DFT results

We ran GGA-PBEsol on ordered NaCl0.5I0.5 [I-42d] and found that its static dielectric constant κ is 4.3.
When ordered Hf0.25Zr0.75O2 [P1] is calculated with GGA-PBEsol, the static dielectric constant κ is 25.1.
When Zn2GeSiSbP3 [P1] (lattice fixed to that of Zn2SnSiSbP3) is calculated with r²SCAN (remark: doubtful), the static dielectric constant κ is 14.3.
We ran r²SCAN on ordered K2Se0.5Te0.5 [R-3m] and found that its static dielectric constant κ is 5.7.
When AuKO2 [C2/m] is calculated with GGA-PBEsol, the static dielectric constant κ is 7.3.
When AlSiS3 [P-31m] is calculated with GGA-PBEsol, the static dielectric constant κ is 11.6.
When AlInZn3SeS5 [R3] is calculated with r²SCAN, the static dielectric constant κ is 8.8.
When Li2KPS4 [I-42m] (lattice fixed to that of KLi2AsS4) is calculated with r²SCAN, the static dielectric constant κ is 7.4.
We ran LDA on CdLi2I4 [P-42m] (biaxial ε_∥ = -1.2%, (001) plane) and found that its static dielectric constant κ is 6.0.
We ran GGA-PBEsol on VCa2AsO7 [Cm] (uniaxial [100] strain of -0.5%) and found that its static dielectric constant κ is 9.1.
We ran GGA-PBEsol on Al4PAs2Sb [P-4m2] (remark: doubtful) and found that its static dielectric constant κ is 12.0.
When Cd3BeSe2Te2 [Pmm2] is calculated with r2SCAN+D3(BJ) (remark: doubtful), the static dielectric constant κ is 10.6.
We ran r²SCAN on Ca3MgPBiI2 [Pm] (remark: doubtful) and found that its static dielectric constant κ is 12.4.
We ran GGA-PBEsol on BiK2YSeS3 [Pm] and found that its static dielectric constant κ is 19.6.
When ZnBeTe2 [Cm] is calculated with GGA-PBEsol, the static dielectric constant κ is 10.1.
We ran GGA-PBEsol on LiBS2 [I-42d] and found that its static dielectric constant κ is 8.0.
When Li3As [Pm-3n] is calculated with GGA-PBEsol (remark: doubtful), the static dielectric constant κ is 17.4.
When ordered Mg0.2Cd0.8Te [Imm2] is calculated with GGA-PBEsol (remark: doubtful), the static dielectric constant κ is 10.8.
When TiSiN2O [Cc] is calculated with GGA-PBEsol, the static dielectric constant κ is 9.0.
When CsHI2 [I4/mcm] is calculated with GGA-PBEsol, the static dielectric constant κ is 7.5.
When BeCdSSe [Pmn2_1] (biaxial ε_∥ = +0.8%, (001) plane) is calculated with GGA-PBEsol, the static dielectric constant κ is 9.4.
When GaPSSe3 [P1] is calculated with GGA-PBEsol, the static dielectric constant κ is 10.6.
When Tl2SrPbBr6 [R3] is calculated with r²SCAN, the static dielectric constant κ is 11.4.
When Mg2SO [Cmmm] (sheared by +1.8% between the [010] and [100] axes) is calculated with r²SCAN, the static dielectric constant κ is 6.5.
We ran r2SCAN+D3(BJ)-ATM on CsClF6 [R-3] (-1.6% biaxial strain in the (0001) plane) and found that its static dielectric constant κ is 8.2.
When KTaF6 [R-3m] is calculated with r²SCAN, the static dielectric constant κ is 6.9.
When TiAg3NaSe4 [P-43m] is calculated with LDA, the static dielectric constant κ is 8.0.
When ScAlN2 [R-3m] (at 4 GPa) is calculated with GGA-PBEsol, the static dielectric constant κ is 29.8.
Measurements on unstrained BaB2SnO6 (dolomite type, R-3) find a static permittivity of 8.5 (ceramic, at 1 MHz). We ran r²SCAN on BaB2SnO6 [R-3] (-0.5% biaxial strain in the (0001) plane) and found that its static dielectric constant κ is 10.0.
We ran GGA-PBEsol on MoMg3P4 [Pmn2_1] (remark: doubtful) and found that its static dielectric constant κ is 20.1.
When SrBaRbO6I [R3] (lattice fixed to that of CsBaSrO6I) is calculated with GGA-PBEsol, the static dielectric constant κ is 9.9.
When Ba6Se3TeS2 [C2/m] is calculated with r²SCAN, the static dielectric constant κ is 13.6.